Computed values

Nitrogen incorporated on the oxygen sublattice in baddeleyite (zirconium oxide) (charge 0, spin 1/2, on the O site with 3 Zr at a mean 2.09 Å, about C1 symmetry, nucleus: Zr with 6 O at 2.07 to 2.28 Å and 1 N at 2.12 Å, 2.12 Å from the atom with the most spin) was studied in PBEsol on HSE06 geometries (remark: this charge is never the stable one; the isotropic part is numerically unsure by about 3 MHz; the isotropic part lacks core polarization), where its isotropic ⁹¹Zr hyperfine coupling a equals 11.1 MHz.
The vacancy-vacancy pair (v_O–v_O) in HfZrO4 (hafnium zirconate) in Pc (polar orthorhombic phase, Hf and Zr in alternate (001) planes, charge +1, spin 1/2, on the O site with 1 Hf and 2 Zr at a mean 2.11 Å and the O site with 2 Hf and 2 Zr at a mean 2.19 Å, about C1 symmetry, nucleus: Zr with 6 O at 2.10 to 2.21 Å, with the most spin) was studied in r²SCAN on HSE06 geometries (remark: the isotropic part is numerically unsure by about 3 MHz; the isotropic part lacks core polarization; in a test radical the isotropic part was over 25% off the all-electron value), where its isotropic ⁹¹Zr hyperfine coupling a equals -103 MHz.